First-principles data

Au7Al16As (space group Fm-3m) / DFT (r2SCAN) / energy of formation -0.43 eV per atom
La5RhTe4 (space group P4/nmm) / r²SCAN+rVV10 / energy of formation -1.59 eV per atom
AlTi2TaN4 (space group P6_3/mmc, #194) / DFT (PBEsol) / energy of formation -1.54 eV per atom
Mg18Ni8ZnGaSb8Te12 (space group Pm, #6) / DFT (r2SCAN) / energy of formation -0.67 eV per atom